Compound  Case  Theory  Remark  Result
one Ni atom on free-standing monolayer 1H-MoTe2 with O in place of one Te of the upper face  where it lands from above  r2SCAN+rVV10  this method missed its lab check  z (mid-plane of the sheet = 0) 0.77 Å
single Ni atom on free-standing monolayer 1H-WSe2 with a single W vacancy  where it lands from above  r2SCAN+rVV10  this method missed its lab check  z (mid-plane of the sheet = 0) 0.23 Å
isolated Cu atom on substrate-free 1H-MoS2 single layer with a same-side S vacancy pair on nearest-neighbour sites of the upper face  where it lands from below  r2SCAN+rVV10  this method missed its lab check  z (mid-plane of the sheet = 0) -2.70 Å
single Sb atom on unsupported 1H-phase WSe2 monolayer with a W vacancy and three of the Se atoms bonded to it also missing, cut from the upper face  where it lands from below  r2SCAN+rVV10  this method missed its lab check  z (mid-plane of the sheet = 0) -2.08 Å
one Cs atom on free-standing monolayer 1H-WS2 with one S vacancy in the upper face  at the transition state for passing through  r2SCAN+rVV10  -  z (mid-plane of the sheet = 0) -0.69 Å; Bader charge on the Cs atom 0.55 e; μ_Cs (Hirshfeld) 0.05 Bohr magnetons; total spin moment M_tot 1 Bohr magnetons; shortest Cs-W distance 2.60 Å; shortest Cs-S distance 2.64 Å
single Cu atom on free-standing monolayer 1H-WSe2 with a single W vacancy  where it lands from above  r2SCAN+rVV10  this method missed its lab check  z (mid-plane of the sheet = 0) 0.24 Å
single Ru adatom on suspended single-layer 1H-MoS2 containing one S vacancy in its upper face, at 2% biaxial tension  at the transition state for passing through  r2SCAN+rVV10  -  z (mid-plane of the sheet = 0) -0.64 Å; Bader charge on the Ru atom 0.12 e; μ_Ru (Hirshfeld) 0.65 Bohr magnetons; total spin moment M_tot 0 Bohr magnetons; shortest Ru-Mo distance 2.18 Å; shortest Ru-S distance 2.24 Å
one Pt atom on free-standing monolayer 1H-MoS2 with a vacancy of one Mo and three of its S neighbours (cut from the upper face)  where it lands from below  r2SCAN+rVV10  this method missed its lab check  z (mid-plane of the sheet = 0) -1.36 Å
isolated Al atom on substrate-free 1H-WSe2 single layer with a same-side Se vacancy pair on nearest-neighbour sites of the upper face  where it lands from above  r2SCAN+rVV10  this method missed its lab check  z (mid-plane of the sheet = 0) 1.51 Å
single Sb atom on freestanding GaS monolayer with one S vacancy in the top S layer  where it lands from below  r2SCAN+rVV10  this method missed its lab check  z (mid-plane of the sheet = 0) -5.53 Å
one Cu atom on free-standing monolayer h-BN with a 21.8° tilt boundary of pentagons and heptagons, with N-N bonds  at the transition state for passing through  r2SCAN+rVV10  -  z (mid-plane of the sheet = 0) 0.49 Å; Bader charge on the Cu atom 0.72 e; μ_Cu (Hirshfeld) 0.24 Bohr magnetons; total spin moment M_tot 1 Bohr magnetons; shortest Cu-N distance 1.80 Å; shortest Cu-B distance 2.01 Å
one Li atom on free-standing monolayer 1H-MoS2 with two neighbouring S vacancies in the upper face  where it lands from below  r2SCAN+rVV10  this method missed its lab check  z (mid-plane of the sheet = 0) -3.07 Å